First-principles data

Calculations on the (0001) face of Ti4MoSn3 intermetallic (P-31m) with RPBE yield a Cl adsorption energy (RPBE) of -2.16 eV, a RPBE adsorption energy of OH of -2.12 eV and a ΔE(*Cl) − ΔE(*OH) (GGA-RPBE) of -0.03 eV.
With RPBE, we obtain for a (0001)-oriented Ni6Sn2GeSi surface (P-6m2) a Cl adsorption energy (RPBE) of -0.89 eV, a RPBE adsorption energy of OH of 0.23 eV and a ΔE(*Cl) − ΔE(*OH) (GGA-RPBE) of -1.13 eV.